| compound | system | theory | remark | infrared intensity (per cell, field normal to the surface) [km/mol] |
|---|---|---|---|---|
| α-cristobalite SiO2(101) surface with 4.9 single silanol groups per nm² | band of the O-H stretch of weakly hydrogen-bonded OH bonded to Si (the lower in wavenumber of 2 such; 2 modes per cell) at the reacting site before the step O-H* + SiMe3Cl → O-SiMe2Cl* + CH4, in-plane cell area of 1.6 nm² | PBEsol | not checked against measurements | 30 |